Calculated properties

HSE06 run on KAg2PSe4 (I-42m), (100) surface, 10.3 Å film finished: ionization potential = 5.26 eV
r2SCAN run on MgCdZn2Te4 (P3m1), (11-20) surface, 8.8 Å film finished: ionization potential = 5.79 eV
r2SCAN+D3(BJ) run on MgCd4Se5 (I-4), (100) surface, 9.6 Å film finished: ionization potential = 5.76 eV
HISS run on Ag2MgGeSe4(100) surface (I-4, no. 82), 8.9 Å slab finished: ionization potential = 6.76 eV
r2SCAN run on AuLiS2(100) surface (C2/m, no. 12), 10.1 Å slab finished: ionization potential = 6.14 eV
r2SCAN run on NbVO4(100) surface (P-421m, no. 113), 7.0 Å slab finished: ionization potential = 5.64 eV
SG4 run on Zr2NiS4 (Cm), (010) surface, 3.6 Å film finished: ionization potential = 5.16 eV
GAM run on AgNCO (P21/m), sheet, 3 layers finished: ionization potential = 7.46 eV
LDA+SOC run on PtZrSSe3 (Cm, no. 8), 2D sheet, 2 layers thick (remark: doubtful) finished: ionization potential = 5.24 eV
r2SCAN+D3(BJ) run on Bi2S2Se (R-3m, no. 166), 2D sheet, thickness 1 layer finished: ionization potential = 6.62 eV
HSE06 run on CuInS2 (Pnma), (100) surface, 6.4 Å film finished: ionization potential = 6.47 eV; vs lab value: CuInS2 (I-42d): ionisation energy = 5.05 eV
r2SCAN run on AuCuCs2Cl2Br4(100) surface (I4/mmm, no. 139), 7.5 Å slab finished: ionization potential = 6.18 eV
rSCAN run on SrH4N2(110) surface (I41/amd, no. 141), 7.7 Å slab finished: ionization potential = 4.60 eV
HISS+SOC run on BeGeN2(010) surface (Pna21, no. 33), 8.9 Å slab finished: ionization potential = 7.25 eV
rev-vdW-DF2 run on BiTlNaRb(11-20) surface (R3m, no. 160), 10.6 Å slab finished: ionization potential = 3.18 eV
LDA run on NbZrO4(110) surface (I41md, no. 109), 9.6 Å slab finished: ionization potential = 4.46 eV